| Compound | Space group | Theory | Calculated electronic band gap [eV] |
|---|---|---|---|
| Ba2SrMoO6 | Fm-3m, No. 225 | HSE06 | 3.47 |
| Cs2TlRuF6 | Fm-3m, No. 225 | HSE06 | 2.70 |
| Fr3EuF6 | R-3m, No. 166 | r²SCAN | 0.98 |
| CaRu2As2 | I4/mmm | HSE06 | 0.00 |
| CeFeCl6 | C2/m | HSE06 | 1.60 |
| RbTaOBr4 | C2, No. 5 | HSE06 | 3.28 |
| K4VP2S9 | Pna21, No. 33 | HSE06 | 2.31 |
| AgPdO3 | Cmmm, No. 65 | HSE06 | 0.00 |